Simulation summary

gaseous IO2, name: iodine dioxide
functional: binary-encounter-Bethe (BEB) theory on G0W0 levels//ωB97X-D3(BJ)
remark: not checked against measurements
total electron-impact ionization cross section at 100 eV: 7.62 Å²
total electron-impact ionization cross section at 200 eV: 6.26 Å²
total electron-impact ionization cross section at 500 eV: 3.78 Å²
total electron-impact ionization cross section at 1000 eV: 2.31 Å²

gaseous CrO2(OH)(OtBu), name: (tert-butoxo)(hydroxo)dioxochromium
functional: binary-encounter-Bethe (BEB) theory on Hartree-Fock orbitals with an ωB97M-V threshold
remark: not checked against measurements; its ionization threshold is unsure
total electron-impact ionization cross section at 100 eV: 17.7 Å²
total electron-impact ionization cross section at 200 eV: 15.1 Å²
total electron-impact ionization cross section at 500 eV: 9.40 Å²
total electron-impact ionization cross section at 1000 eV: 5.84 Å²

gaseous Si(GeH3)Cl3, name: trichloro(germyl)silane
functional: binary-encounter-Bethe (BEB) theory on G0W0 levels//ωB97X-D3(BJ)
remark: not checked against measurements
total electron-impact ionization cross section at 100 eV: 16.5 Å²
total electron-impact ionization cross section at 200 eV: 12.5 Å²
total electron-impact ionization cross section at 500 eV: 7.01 Å²
total electron-impact ionization cross section at 1000 eV: 4.17 Å²

gaseous AlCl2(OMe), name: dichloro(methoxo)aluminium
functional: binary-encounter-Bethe (BEB) theory on G0W0 levels//ωB97X-D3(BJ)
remark: not checked against measurements
total electron-impact ionization cross section at 100 eV: 13.3 Å²
total electron-impact ionization cross section at 200 eV: 10.5 Å²
total electron-impact ionization cross section at 500 eV: 6.08 Å²
total electron-impact ionization cross section at 1000 eV: 3.67 Å²

gaseous TaH2Cl3, name: trichlorodihydridotantalum
functional: binary-encounter-Bethe (BEB) theory on G0W0 levels//ωB97X-D3(BJ)
remark: not checked against measurements
total electron-impact ionization cross section at 100 eV: 14.8 Å²
total electron-impact ionization cross section at 200 eV: 11.4 Å²
total electron-impact ionization cross section at 500 eV: 6.56 Å²
total electron-impact ionization cross section at 1000 eV: 3.94 Å²

gaseous SiO(OH), name: hydroxooxosilicon
functional: binary-encounter-Bethe (BEB) theory on G0W0 levels//ωB97X-D3(BJ)
remark: not checked against measurements
total electron-impact ionization cross section at 100 eV: 6.44 Å²
total electron-impact ionization cross section at 200 eV: 5.34 Å²
total electron-impact ionization cross section at 500 eV: 3.25 Å²
total electron-impact ionization cross section at 1000 eV: 1.99 Å²

gaseous GeH2Cl2, name: dichlorogermane
functional: binary-encounter-Bethe (BEB) theory on G0W0 levels//ωB97X-D3(BJ)
remark: not checked against measurements
total electron-impact ionization cross section at 100 eV: 10.3 Å²
total electron-impact ionization cross section at 200 eV: 7.75 Å²
total electron-impact ionization cross section at 500 eV: 4.36 Å²
total electron-impact ionization cross section at 1000 eV: 2.60 Å²

gaseous GeMe3Br, name: bromotrimethylgermane
functional: binary-encounter-Bethe (BEB) theory on G0W0 levels//ωB97X-D3(BJ)
remark: not checked against measurements
total electron-impact ionization cross section at 100 eV: 16.7 Å²
total electron-impact ionization cross section at 200 eV: 12.7 Å²
total electron-impact ionization cross section at 500 eV: 7.17 Å²
total electron-impact ionization cross section at 1000 eV: 4.28 Å²